First-principles data

r2SCAN meta-GGA predicts that orthorhombic TiCo2Sn2 (Pmmn, no. 59) has a total magnetic moment per atom of 0.14 μ_B/atom.

r²SCAN+rVV10 gives monoclinic MnTiTe4 (C2/m, no. 12) a total magnetic moment per atom of 0.57 μ_B/atom.

r2SCAN meta-GGA gives Rh3Pt4 (Immm) a total magnetic moment per atom of 0.44 μ_B/atom.

r²SCAN+U gives monoclinic Ag2CoF6 (P21/c, no. 14) a total magnetic moment per atom of 0.00 μ_B/atom.